Calculated properties

compound & case & method & remark & nearest-neighbour Cu–Se distance, charge state -4 [Å] & off-centre displacement of the Cu atom at charge -4 [Å] \\
\hline
orthorhombic Sb2Se3 & copper replacing antimony, substitutional on Wyckoff letter c (multiplicity 4), selenium coordination number 5, mean neighbour distance 2.84 Å & r²SCAN+rVV10 & this charge state isn't settled & 2.33 & 1.14 \\